Simulation summary

Task: estimate the DFT-HSE06 result for Na2GaVF8 (space group Cmmm).
Answer: calculated E_g^dir 3.69 eV

Task: estimate the r2SCAN+rVV10 result for C7H6ClN3 (space group P2_1/c).
Answer: VB1–VB2 splitting 0.00 eV

Q: What does DFT-r2SCAN give for In5 Sc1 Y6 (space group Immm)?
A: The elastic constant C11 is 114 GPa, the elastic constant C12 is 55.1 GPa, the elastic constant C13 is 16.4 GPa, the elastic constant C22 is 70.6 GPa, the elastic constant C23 is 50.8 GPa and the elastic constant C33 is 107 GPa.

Q: What does r2SCAN+rVV10 give for C8H7KO2Se (space group P2_1/c)?
A: The atomic volume is 11.4 Å3/atom.

Task: estimate the DFT-r2SCAN result for Cu3 Y2 (space group Cmcm).
Answer: plasma energy 3.83 eV, rms electron group velocity at E_F 4.29 ×10⁵ m/s, figure of merit ρ_0λ 15.6 ×10⁻¹⁶ Ω m², ħω_p,min 2.89 eV, Drude plasma energy (maximum over directions) 4.70 eV and ρ_0λ along the best axis 10.4 ×10⁻¹⁶ Ω m²

Q: What does r2SCAN+rVV10 give for TlPa2Cl8 (space group P-1)?
A: The D(E_F) with spin-orbit interaction is 0.42 per eV per atom.

Task: estimate the DFT-r2SCAN result for Hf1 In2 Sc1 (space group P4/mmm).
Answer: shear modulus 53.5 GPa, elastic modulus (E) 133 GPa, Poisson's ratio (μ) 0.25, ρ 8.65 g/cm³, incompressibility K 87.9 GPa and universal anisotropic index 0.34

Task: estimate the DFT-r2SCAN result for C3 Nb2 Ti4 Zn3 (space group C2/c).
Answer: average Bader charge of Ti 1.47 e, average Bader charge of Nb 1.26 e, average Bader charge of Zn -0.80 e and average Bader charge of C -2.00 e